Calculated properties

trigonal CdMnS2 (P3m1, #156), temperature: 300, mass of: Cd, mass: 200.6
functional: Boltzmann equation in r2SCAN, with Cd's mass set to 200.6
remark: without scattering by spins
r2SCAN lattice thermal conductivity κ_lat in the b direction at 300 K from the Boltzmann transport equation with one element's mass altered: 7.46 W/(m K)
κ_ph ∥ c (300 K, phonon BTE, DFT-r2SCAN, modified mass for one element): 3.50 W/(m K)

orthorhombic AgPdO3 (Cmmm, #65)
functional: DFT-r2SCAN
remark: the magnetic order is undecided
magnetic moment per atom: 0.06 μB per atom

NiPdS3 (P-1)
functional: r2SCAN+rVV10
theoretical density: 4.47 g cm⁻³
cohesive energy of the solid: 3.98 eV atom⁻¹
N(E_F): 0.136 per eV per atom

triclinic Sn(C2H6)(HF)2F2·2H2O (P1, #1)
functional: DFT-HSE06
calculated energy gap: 5.95 eV

tetragonal GaBP2 (P-4m2, #115)
functional: DFT-r2SCAN
magnetic moment per atom: 0.00 μB per atom

hexagonal Ti2NbHgB4 (P-6m2, #187)
functional: DFT-PBEsol
incompressibility: 197 GPa

monoclinic Ge5P6 (C2/m, #12), (201) facet
functional: DFT-r2SCAN
surface formation energy: 0.23 J/m²

Li3Zr2NbIrPt2Ga3 (Imm2)
functional: DFT-r2SCAN
theoretical density: 9.87 g cm⁻³
energy above the lowest-energy combination of other phases: 14 meV/atom
cohesive energy of the solid: 4.95 eV atom⁻¹

cubic FeSi (iron monosilicide) (Pm-3m, #221)
functional: anisotropic Eliashberg theory in r2SCAN
anisotropic Eliashberg T_c (r2SCAN, with any spin-orbit correction): 0.0 K

YAgP2S6 (P-31c)
functional: HSE06+D3
formation energy from the elements: -0.83 eV atom⁻¹

orthorhombic PbSc2O4 (Pnma, #62), start: r²SCAN
functional: GW (G0W0 from r2SCAN)
calculated energy gap: 4.01 eV

trigonal magnesium arsenide, temperature: 900, bands: hse06, carriers: electrons, doping: 19
functional: strained cells' stresses (r2SCAN+rVV10)
longitudinal elastic constant supplied to AMSET: 97 GPa

orthorhombic CdZn2MoN4 (Pmn21, #31)
functional: r2SCAN with the gap of HSE06, with independent particles
film extinction coefficient at 193 nm: 1.65
n (film, λ = 193 nm): 2.62

Li8Cu8B9C30N9I16 (P2), gap: HSE06, wavelength: 589, thickness: 500
functional: an independent-particle absorption spectrum (r2SCAN+rVV10, shifted to HSE06's gap)
calculated absorption onset offset E_onset − E_g: 0.00 eV
index of refraction at 589 nm: 2.21
589 nm birefringence: 0.269

trigonal NdCu2BS4 (P3121, #152)
functional: DFT-r2SCAN
remark: 4f moments left out
magnetic moment per atom: 0.00 μB per atom

orthorhombic Cd2InAsS2 (Cmc21, #36)
functional: r2SCAN+rVV10
theoretical density: 5.07 g cm⁻³
energy above the lowest-energy combination of other phases: 33 meV/atom
cohesive energy of the solid: 3.03 eV atom⁻¹

orthorhombic Rb3PO4 (trirubidium phosphate) (Pnma, #62)
functional: DFT-r2SCAN
atomic volume: 19.1 Å³ per atom

Fe5B6 (Cmmm)
functional: DFT-r2SCAN
incompressibility: 237 GPa

Ge2Te3 (P-31m), (10-13) surface
functional: DFT-r2SCAN
surface formation energy: 0.11 J/m²

trigonal Hf6ON2 (P-31m, #162)
functional: DFT-r2SCAN
incompressibility: 189 GPa

monoclinic MgFeV4O12 (C2/c, #15), temperature: 300
functional: r2SCAN+U
remark: without scattering by spins
phonon thermal conductivity κ_ph in the direction where it is highest, from the Boltzmann equation with r2SCAN+U at 300 K: 1.41 W/(m K)
κ_l,avg (300 K, isotopically pure, BTE, r²SCAN+U): 1.32 W/(m K)
κ_ph,a (300 K, r2SCAN+U BTE): 1.21 W/(m K)
lattice contribution to the thermal conductivity along b at 300 K (Peierls–Boltzmann equation, r2SCAN with a Hubbard U correction): 1.41 W/(m K)
κ_ph ∥ c (300 K, BTE, r2SCAN with Hubbard U): 1.29 W/(m K)

indium β-alumina (InAl11O17)
functional: r2SCAN, at 300 K with vibrations
r2SCAN volume at 300 K including vibrational effects: 10.81 Å³ per atom

cubic Be4PoTe3 (P-43m, #215), temperature: 300
functional: Boltzmann equation in the hybrid HSE06
direction-averaged lattice thermal conductivity κ_lat at 300 K from the HSE06 phonon BTE: 44.49 W/(m K)
smallest eigenvalue of κ_lat (HSE06, phonon BTE, T = 300 K): 44.49 W/(m K)
ratio of κ_L along the most conductive direction to that along the least conductive at 300 K (Boltzmann transport, HSE06): 1.00
avg. phonon linewidth/frequency (300 K, BTE, HSE06): 0.26 %
ratio of coherences' conductivity κ_C to total lattice thermal conductivity at 300 K (Boltzmann equation, HSE06): 0.45 %

AuBiSb (P213)
functional: r2SCAN+rVV10
theoretical density: 11.08 g cm⁻³
cohesive energy of the solid: 3.08 eV atom⁻¹
N(E_F): 0.451 per eV per atom

hexagonal CeC (cerium monocarbide) (P63mc, #186), non-spin-polarized
functional: DFT-r2SCAN
atomic volume: 20.4 Å³ per atom

orthorhombic NiMnO3 (Pnma, #62), (140) facet
functional: r2SCAN+U
ionization potential: 6.69 eV

cubic KOsO3 (Pm-3m, #221)
functional: harmonic phonons (r2SCAN, with PBEsol+U's Born charges)
lowest Γ-point optical phonon frequency (r2SCAN, negative if imaginary): 191 1/cm
largest vibrational wavenumber at the Brillouin-zone centre (r2SCAN, LO shift omitted): 582 1/cm
lowest r2SCAN vibrational frequency among modes that double the unit cell (negative for an imaginary mode): 113 1/cm
phonon ω_min (r2SCAN, negative if imaginary, else 0): 0 1/cm
ω_max (r2SCAN): 811 1/cm
r²SCAN mean phonon frequency: 341 1/cm

monoclinic Pb2SnO6 (C2/m, #12)
functional: DFT-r2SCAN
atomic volume: 14.0 Å³ per atom

trigonal LuAl4C3N (P3m1, #156)
functional: DFT-r2SCAN
incompressibility: 171 GPa

Re6IrB3 (P63mc)
functional: DFT-r2SCAN
theoretical density: 18.73 g cm⁻³
energy above the lowest-energy combination of other phases: 96 meV/atom
cohesive energy of the solid: 7.31 eV atom⁻¹
N(E_F): 0.41 per eV per atom

tetragonal Ga2GeSe (P-4m2, #115)
functional: DFT-HSE06
calculated lowest direct bandgap: 0.75 eV
theoretical density: 5.02 g cm⁻³
energy above the lowest-energy combination of other phases: 16 meV/atom

cubic Sr3W5N12 (I4132, #214)
functional: DFT-r2SCAN
magnetic moment per atom: 0.00 μB per atom